Calculated properties

- PdGaTeO6 in C2/c: r2SCAN NV (300 K) 7.9e+19 cm^-3, E(VB) − E(VB−1) in the spin channel of the valence-band maximum 0.29 eV, energy separation between the spin-up and spin-down valence-band maxima 0.38 eV
- Cs2PuO2Br4 in C2/m: r2SCAN+rVV10 NV (300 K) 4.1e+19 cm^-3, E(VB) − E(VB−1) in the spin channel of the valence-band maximum 0.32 eV, energy separation between the spin-up and spin-down valence-band maxima 0.23 eV
- Ce4NpO10 in I4/mmm: r2SCAN NV (300 K) 1.6e+20 cm^-3, E(VB) − E(VB−1) in the spin channel of the valence-band maximum 0.19 eV, energy separation between the spin-up and spin-down valence-band maxima 1.96 eV
- C12H24Cl2CuMn2N4O8 in P-1: r2SCAN+rVV10 NV (300 K) 1.5e+21 cm^-3, E(VB) − E(VB−1) in the spin channel of the valence-band maximum 0.71 eV, energy separation between the spin-up and spin-down valence-band maxima 0.00 eV
- C8H20N14Ni in P-1: r2SCAN+rVV10 NV (300 K) 3.2e+20 cm^-3, E(VB) − E(VB−1) in the spin channel of the valence-band maximum 0.37 eV, energy separation between the spin-up and spin-down valence-band maxima 0.91 eV
- KV3O7 in C2/m: r2SCAN+U NV (300 K) 5.9e+20 cm^-3, E(VB) − E(VB−1) in the spin channel of the valence-band maximum 0.00 eV, energy separation between the spin-up and spin-down valence-band maxima 2.04 eV
- MnVF4 in Cmmm: r2SCAN+U NV (300 K) 1.4e+21 cm^-3, E(VB) − E(VB−1) in the spin channel of the valence-band maximum 0.15 eV, energy separation between the spin-up and spin-down valence-band maxima 2.07 eV
- HoYCr2O8 in F222: r2SCAN+U NV (300 K) 5.4e+20 cm^-3, E(VB) − E(VB−1) in the spin channel of the valence-band maximum 0.00 eV, energy separation between the spin-up and spin-down valence-band maxima 2.09 eV
- NaCeSe2 in R-3m: r2SCAN+rVV10 NV (300 K) 2.8e+21 cm^-3, E(VB) − E(VB−1) in the spin channel of the valence-band maximum 1.53 eV, energy separation between the spin-up and spin-down valence-band maxima 1.55 eV
- V2O3F in Amm2: r2SCAN+U NV (300 K) 5.5e+19 cm^-3, E(VB) − E(VB−1) in the spin channel of the valence-band maximum 0.02 eV, energy separation between the spin-up and spin-down valence-band maxima 1.84 eV
- Cs3AmF8 in I4/mmm: r2SCAN NV (300 K) 6.7e+20 cm^-3, E(VB) − E(VB−1) in the spin channel of the valence-band maximum 0.50 eV, energy separation between the spin-up and spin-down valence-band maxima 0.71 eV
- Mg3Ga2Cr12Se24 in I-4m2: r2SCAN NV (300 K) 2.2e+20 cm^-3, E(VB) − E(VB−1) in the spin channel of the valence-band maximum 0.00 eV, energy separation between the spin-up and spin-down valence-band maxima 0.25 eV
- C14H26CuO20S2 in P-1: r2SCAN+rVV10 NV (300 K) 1.2e+21 cm^-3, E(VB) − E(VB−1) in the spin channel of the valence-band maximum 0.00 eV, energy separation between the spin-up and spin-down valence-band maxima 0.00 eV
- Li4Mn3O7 in P-1: r2SCAN+U NV (300 K) 7.4e+20 cm^-3, E(VB) − E(VB−1) in the spin channel of the valence-band maximum 0.00 eV, energy separation between the spin-up and spin-down valence-band maxima 0.00 eV
- KNa2TiCl6 in P1: r2SCAN+U+rVV10 NV (300 K) 4.3e+20 cm^-3, E(VB) − E(VB−1) in the spin channel of the valence-band maximum 1.67 eV, energy separation between the spin-up and spin-down valence-band maxima 1.75 eV
- Li3Y2PuS6 in C2/m: r2SCAN NV (300 K) 9.9e+20 cm^-3, E(VB) − E(VB−1) in the spin channel of the valence-band maximum 0.08 eV, energy separation between the spin-up and spin-down valence-band maxima 1.35 eV
- MnCr2VO6 in P1: r2SCAN+U NV (300 K) 1.5e+20 cm^-3, E(VB) − E(VB−1) in the spin channel of the valence-band maximum 0.52 eV, energy separation between the spin-up and spin-down valence-band maxima 0.89 eV
- Tl3Mn2USe6 in C2/m: r2SCAN+rVV10 NV (300 K) 2.6e+19 cm^-3, E(VB) − E(VB−1) in the spin channel of the valence-band maximum 0.14 eV, energy separation between the spin-up and spin-down valence-band maxima 0.22 eV
- La6RhO12 in R-3: r2SCAN NV (300 K) 5.8e+20 cm^-3, E(VB) − E(VB−1) in the spin channel of the valence-band maximum 0.01 eV, energy separation between the spin-up and spin-down valence-band maxima 0.03 eV
- Cs2Li2PuS4 in C2/m: r2SCAN+rVV10 NV (300 K) 2.1e+20 cm^-3, E(VB) − E(VB−1) in the spin channel of the valence-band maximum 0.00 eV, energy separation between the spin-up and spin-down valence-band maxima 0.34 eV
- Cs2NaAmI6 in Fm-3m: r2SCAN+rVV10 NV (300 K) 1.8e+20 cm^-3, E(VB) − E(VB−1) in the spin channel of the valence-band maximum 0.00 eV, energy separation between the spin-up and spin-down valence-band maxima 0.40 eV
- Cs2NpPuSe4 in P2/m: r2SCAN+rVV10 NV (300 K) 2.8e+19 cm^-3, E(VB) − E(VB−1) in the spin channel of the valence-band maximum 0.29 eV, energy separation between the spin-up and spin-down valence-band maxima 1.73 eV
- LaCeBr6 in P-6: r2SCAN+U NV (300 K) 1.2e+21 cm^-3, E(VB) − E(VB−1) in the spin channel of the valence-band maximum 0.56 eV, energy separation between the spin-up and spin-down valence-band maxima 0.56 eV
- TlCeIn2I6 in R3: r2SCAN+U NV (300 K) 3e+19 cm^-3, E(VB) − E(VB−1) in the spin channel of the valence-band maximum 0.30 eV, energy separation between the spin-up and spin-down valence-band maxima 0.01 eV